Simulation summary

According to DFT-r2SCAN, MgPbSn2Te4 (P2/m) has a lattice constant a of 7.718 Å, a lattice constant b of 4.478 Å, a lattice constant c of 7.771 Å, a density of 6.419 g/cm³, a mean distance to the nearest neighbour of 3.113 Å and a β of the conventional cell of 109.4 °.
According to r²SCAN+D3(BJ), In3GaSe2S2 (R3m) (at 3 GPa) has a lattice constant a of 3.809 Å, a lattice constant c of 47.04 Å, a density of 5.363 g/cm³, a mean distance to the nearest neighbour of 2.510 Å, a shortest distance from Ga to its first shell of neighbours of 2.462 Å and a longest distance from Ga to its first shell of neighbours of 2.581 Å.
At the DFT-r2SCAN level, AsB<sub>2</sub>K<sub>6</sub>P<sub>3</sub> (P1) shows a lattice constant a of 6.472 Å, a lattice constant b of 6.490 Å, a lattice constant c of 9.063 Å, a density of 1.989 g/cm³, a mean distance to the nearest neighbour of 2.462 Å and a mean distance from P to its nearest neighbour of 1.768 Å.
According to DFT-r2SCAN, BaCdPt (Cmcm) has a lattice constant a of 4.752 Å, a lattice constant b of 8.194 Å, a lattice constant c of 8.848 Å, a density of 8.575 g/cm³, a mean distance to the nearest neighbour of 2.994 Å and a mean distance from Cd to its 3 nearest neighbours of 2.738 Å.